Simulation summary

cubic Y2O3 in Ia-3, Si on Y's site next to interstitial O, charge -1, on the Y site with 6 O at 2.25 to 2.33 Å, atom: Y with 7 O at 2.23 to 2.77 Å, 2.3 Å from the defect; HSE06 ΔSCF on r²SCAN geometries (remark: such values missed their lab check, which had only other elements); core-level Y 3d binding-energy shift (relative to the same site in the perfect crystal) 0.10 eV; core-level Y 3d binding-energy shift (relative to the mean over Y's sites in the perfect crystal) 0.07 eV